SnPbPt2 (space group #43) / PBEsol / ΔEf: -0.40 eV per atom
SnGa2Cu2 (space group #164) / PBEsol / ΔEf: 0.03 eV per atom
SnCu3CdMg (space group #186) / HSE06 / ΔEf: -0.10 eV per atom
Sc3BiO6 (space group #148) / MACE-MPA-0 (machine-learned potential) / ΔEf: -2.99 eV per atom
MnPt4Pd3 (space group I4/mmm) / revTPSS / ΔEf: -0.20 eV per atom
Pt3VS3Se5 (space group #156) / optB86b-vdW (remark: doubtful: it includes the strain energy of another functional's geometry) / ΔEf: -0.46 eV per atom
Cu3Fe2Ge (space group #194) / MS2 / ΔEf: 0.12 eV per atom
Sc2CdS4 (space group #166) / rSCAN (remark: doubtful: it includes the strain energy of another functional's geometry) / ΔEf: -1.71 eV per atom
Mg2AgO6Br (space group R3) / SCAN (remark: doubtful: it includes the strain energy of another functional's geometry) / ΔEf: -0.99 eV per atom
BaNa6P (space group R-3m) / WC / ΔEf: -0.02 eV per atom
Mo2TaTe6 (space group #12) / PET-OMat-S (machine-learned potential) (remark: doubtful: it includes the strain energy of another functional's geometry) / ΔEf: -0.24 eV per atom
TlSrO6I (space group #149) / MACE-MPA-0 (machine-learned potential) / ΔEf: -1.29 eV per atom